First-principles data

[PET-OMat-S (machine-learned potential)] monoclinic HfTi5N6 [C2/m], (1 0 0) facet, 12.9 Å film: surface energy = 1.38 J/m²
[GGA-PBE] NbPSe [Immm], (100) surface, 3.4 Å film (remark: doubtful: it includes the strain energy of another functional's geometry): surface energy = 0.77 J/m²
[GGA-PBE] monoclinic WGeSi [C2/m], (0 0 1) facet, 6.1 Å film: surface energy = 1.39 J/m²
[GGA-PBEsol] sinoite (Si2N2O), (0 1 0) facet, 11.0 Å film (remark: doubtful: it includes the strain energy of another functional's geometry): surface energy = 2.17 J/m²
[GGA-PBE] rhombohedral RuRh [R-3m], (11-20) facet, 4.0 Å film: surface energy = 2.59 J/m²
[LDA] hexagonal VMoN2 [P-6m2], (11-20) facet, 7.1 Å film (remark: doubtful: it includes the strain energy of another functional's geometry): surface energy = 3.18 J/m²
[GGA-PBEsol] scheelite-type YCrO4, (0 0 1) facet, 5.6 Å film: surface energy = 0.71 J/m²
[GGA-PBEsol] monoclinic AlTaO4 [P2/c], (0 0 1) facet, 4.9 Å film: surface energy = 1.46 J/m²
[GGA-PBEsol] SrCa2MgPb2 [Pmn21], (100) surface, 7.6 Å film (remark: doubtful: it includes the strain energy of another functional's geometry): surface energy = 0.70 J/m²
[SevenNet-l3i5 (machine-learned potential)] trigonal PdTeSe [P3m1], (11-20) facet, 5.9 Å film: surface energy = 0.36 J/m²
[GGA-PBEsol] orthorhombic CoNiSi2 [Pmn2_1], (0 1 0) facet, 15.5 Å film: surface energy = 2.94 J/m²
[revPBE] RuNiGe2 [P21], (001) surface, 9.5 Å film (remark: doubtful: it includes the strain energy of another functional's geometry): surface energy = 1.64 J/m²
[r²SCAN] CoNi2Si6 [I4/mmm], (100) surface, 7.6 Å film: surface energy = 1.58 J/m²
[PET-OMAD-S (machine-learned potential)] Ba2Si3Ge [Imm2], (010) surface, 4.7 Å film: surface energy = 0.64 J/m²
[GGA-PBEsol] zincblende MgSe, (1 1 0) facet, 8.4 Å film: surface energy = 0.50 J/m²
[GGA-PBEsol] bronze-phase TiO2, (1 0 0) facet, 11.7 Å film: surface energy = 0.79 J/m² [expt.: TiO2 (rutile, P42/mnm): mean surface energy = 2.2 J/m² (surface enthalpy)]
[vdW-DF-cx] hexagonal ordered TiSe0.5S0.5 [P-6m2], (11-20) facet, 9.8 Å film (remark: doubtful: it includes the strain energy of another functional's geometry): surface energy = 1.47 J/m²
[PET-OMat-S (machine-learned potential)] orthorhombic TiNiSi [Pnma], (001) surface, 7.0 Å film: surface energy = 2.39 J/m²
[r²SCAN] Al4PAs3 [Cm], (010) surface, 4.0 Å film: surface energy = 0.69 J/m²
[GGA-PBEsol] InGaSbAs [P3m1], (11-20) surface, 4.3 Å film: surface energy = 0.34 J/m²
[PET-OMat-S (machine-learned potential)] CsCl-type LiAg [Pm-3m], (1 1 0) facet, 9.0 Å film: surface energy = 0.59 J/m²
[SevenNet-l3i5 (machine-learned potential)] hexagonal CsC8 [P6/mmm], (10-10) facet, 4.3 Å film: surface energy = 2.08 J/m²
[r²SCAN] orthorhombic Cu3Al [Pmmn], (1 0 0) facet, 4.2 Å film: surface energy = 1.46 J/m²
[LAK] NaCl-type LiH, (1 1 0) facet, 9.9 Å film (remark: doubtful: it includes the strain energy of another functional's geometry): surface energy = 0.77 J/m²